[DFT (r2SCAN)] tetragonal CuIn₃P₂Se₂ [P4̄m2, no. 115]: VRH shear modulus G = 28.21 GPa, modulus of elasticity (Hill average) = 73.92 GPa, elastic constant C11 = 112.5 GPa, elastic constant C12 = 32.44 GPa, elastic constant C13 = 52.57 GPa
[hybrid DFT (HSE06)] rhombohedral cadmium lead oxide CdPbO₃ [R3̄, no. 148]: calculated energy gap = 1.3 eV
[mBEEF] Cu3AsS4 [P-43m]: density of states within about 0.2 eV of the Fermi energy = 0.304 states/eV per atom
[hybrid DFT (HSE06)] monoclinic Al₂Cu₂S₂TeSe [Cm, no. 8]: V/N = 20 Å³/atom
[WC] HfZrLi2 [P4mm], on the lattice of HfZrAg2: density of states within about 0.2 eV of the Fermi energy = 0.758 states/eV per atom, average Fermi velocity = 3.556 10⁵ m/s
[DFT (r2SCAN)] hexagonal TiWS₂Te₂ [P6̄m2, no. 187], uniaxial [112̄0] strain of +2%, laterally clamped: maximum local spin moment = 0.101 μ_B
[hybrid DFT (HSE06)] AuPdSn [F-43m], on the lattice of AuInSn: calculated energy gap = 0.0 eV
[MACE-MPA-0 (machine-learned potential)] cubic intermetallic MgRhPdZn [F4̄3m, no. 216] (remark: without LO-TO splitting): maximum zone-center phonon frequency (no LO-TO splitting) = 278 cm⁻¹